First-principles data

| formula | functional | remark | result |
|---|---|---|---|
| amorphous Hf0.58Al0.42O1.172N0.412 | r2SCAN+rVV10 | a learned potential made the glass | mass per unit volume 7.523 g/cm³; Young's modulus (Y) 168 GPa; average cation coordination number 5.38; mean bond distance 2.024 Å; energy of formation -2.97 eV/atom |
| amorphous (La2O3)0.351(TiO2)0.419(HfO2)0.23 | DFT-r2SCAN | a learned potential made the glass | ε(0) 23.9 |